Simulation summary

Ir3Be5Si (space group #107)
functional: DFT (r2SCAN)
crystal density: 11.38 g cm⁻³
cohesive energy: 5.55 eV atom⁻¹
DOS at the Fermi level: 0.136 per eV per atom

CuAu-type NbIr
functional: DFT (r2SCAN)
crystal density: 14.95 g cm⁻³
formation energy ΔEcp relative to the most competing phases: -2 meV/atom
cohesive energy: 7.34 eV atom⁻¹
DOS at the Fermi level: 0.77 per eV per atom
experiment: density = 15.2 g/cm³ (L1_0)

CsIO2F2 (space group #63)
functional: r2SCAN+rVV10
magnetization M: 0.0 μ_B/atom

NaAgF2 (space group R-3m)
functional: DFT (r2SCAN)
magnetization M: 0.0 μ_B/atom

Ga3Si2HSe3 (space group #164)
functional: r2SCAN+D4
crystal density: 4.16 g cm⁻³

TaVO5 (space group #85)
functional: DFT (r2SCAN)
elastic shear modulus: 56.4 GPa
Young's modulus E: 125 GPa

LiMgSn4 (space group #123)
functional: r2SCAN, from the optical spectrum
plasma frequency ωp of the free electrons: 6.35 eV

NbNi4Ga4 (space group #194)
functional: a learned potential, at 300 K with vibrations, on a structure that the potential relaxed and DFT didn't
MLIP atomic volume at 300 K with phonon contributions: 13.83 Å³/atom